At the hybrid DFT (HSE06) level, the silicon-silicon pair (Si_Hf–Si_Hf) in ferroelectric orthorhombic HfO₂ (charge +1, spin 1/2, about C1 symmetry, nucleus: Si with 5 O at 1.69 to 1.81 Å, part of the defect, 1.81 Å from the atom with the most spin) (remark: a lower, rearranged state exists; the electron may be partly the host's own; the isotropic part lacks core polarization) shows a ²⁹Si isotropic hyperfine coupling constant of 32.2 MHz and a silicon-29 dipolar hyperfine coupling constant (A∥ − A_iso)/2 of -0.47 MHz.
At the rev-vdW-DF2//r²SCAN+rVV10 level, the reaction O(surface) + 2 HF(g) → 2 F(surface) + H2O(g) on fluorine-modified α-quartz SiO₂(0001), obtained from the bare siloxane-terminated surface by replacing 3.5 O/nm² with 2 F apiece (cell area 1.44 nm²) (remark: not checked against measurements; a rebuilt layer, which a real surface needn't reach) shows an incremental reaction energy, averaged from 2.8 per nm² up to this coverage of -1.65 eV.